compound  symmetry  system  method  remark  result
Ge2Bi3SbTe8  P1  neutral Ge-on-Te antisite (site 8 of 8), 28-atom cell, from the pure elements  PET-MAD-S 1.6 (machine-learned potential)  doubtful: it includes the strain energy of another functional's geometry  formation energy 1.81 eV
rhombohedral LaH2I  R-3m  freestanding sheet, 1 layer  rVV10  -  conduction-band effective mass 1.52 m_e
W3MoSSe7  Cm  neutral W vacancy (next to 6 Se), 24-atom cell  LDA  -  calculated energy separation between the highest filled and lowest empty states 0.000 eV
Gd2NCl3  Pbcn  neutral Cl vacancy (8-fold site), 24-atom cell  PBEsol  doubtful  total magnetization of the cell 55.83 μ_B; highest spin moment of any atom 6.823 μ_B
AlB2-type ScZn2  -  (11-20) facet, 10.7 Å film  r2SCAN  -  surface energy σ 1.66 J/m²
orthorhombic Sr5MgZn2  Fmmm  neutral Mg_Zn, 32-atom cell, from the pure elements  rMS-RPBEl  doubtful: it includes the strain energy of another functional's geometry  formation energy 0.48 eV
hexagonal FrSnAs  P6_3mc  (10-10) facet, 3.7 Å film  HSE06  -  ionization potential 3.75 eV
Fr2WOCl5  I4mm  (100) surface, 10.7 Å film  HSE06  -  workfunction 4.64 eV